Simulation summary

| Crystal | Symmetry | System | expt. | Functional | Result |
|---|---|---|---|---|---|
| Y2CSe | R-3m | - | - | HSE06 | volume 20 Å³ per atom |
| silver cadmium indium sulfide AgCd2InS4 | Pmn2_1 | - | - | r2SCAN | electronic permittivity by r2SCAN 5.84 |
| guanajuatite (dibismuth triselenide) | - | - | Bi2Se3 (tetradymite, R-3m): thermal conductivity = 2.4 W/(m K) (300 K) | Boltzmann equation in r²SCAN+rVV10 | share of the lattice thermal conductivity that is tunnelling between modes at 300 K by the Boltzmann equation in r2SCAN 18.15 %; mean width of the phonons, as a share of their frequency, at 300 K by the Boltzmann equation in r2SCAN 3.76 %; mean lattice thermal conductivity at 300 K by the Boltzmann equation in r2SCAN 0.91 W/(m K) |
| GeSc2Te4 | C2/m | temperature: 300, mass of: Ge, mass: 207.2 | - | Boltzmann equation in r²SCAN+rVV10, with Ge's mass set to 207.2 | share of the lattice thermal conductivity that is tunnelling between modes at 300 K by the Boltzmann equation in r2SCAN, with one element's mass changed 14.82 %; share of the heat-carrying phonons' scattering that is by four-phonon collisions at 300 K by the Boltzmann equation in r2SCAN, with one element's mass changed 14.1 %; free path beyond which half of the heat is carried at 300 K by the Boltzmann equation in r2SCAN, with one element's mass changed 14.1 nm; lattice thermal conductivity along a at 300 K by the Boltzmann equation in r2SCAN, with one element's mass changed 0.78 W/(m K); lattice thermal conductivity along b at 300 K by the Boltzmann equation in r2SCAN, with one element's mass changed 1.01 W/(m K); lattice thermal conductivity along c at 300 K by the Boltzmann equation in r2SCAN, with one element's mass changed 0.83 W/(m K) |
| Cs2S2Te | Cmc2_1 | - | - | r²SCAN+rVV10 | shear modulus 10 GPa; Young's modulus 26 GPa |
| Sr2Ga3Sn intermetallic | Fmmm | (111) facet | - | r2SCAN | surface energy 0.7 J/m² |
| strontium titanium oxide Sr4Ti3O10 | I4/mmm | - | - | r2SCAN | net moment 0.0 μB per atom |
| laihunite (Fe3O8Si2) | - | - | density = 4.11 g/cm³ (laihunite, calculated from X-ray cell) | r²SCAN+U | density 4.08 g/cm³; energy above competing phases 44 meV/atom |
| hafnium titanium indium carbide Hf3TiIn2C2 | P3m1 | - | - | r2SCAN | bulk modulus 137 GPa |
| MnPtAl | P63/mmc | (0001) surface | - | r2SCAN | work function 3.8 eV |
| La6CoHg2 intermetallic | Amm2 | - | - | r2SCAN | bulk modulus 42 GPa |
| AlNaO6Si2 jadeite | - | - | shear modulus = 84 GPa (clinopyroxene) | r2SCAN | shear modulus 88 GPa; Young's modulus 219 GPa |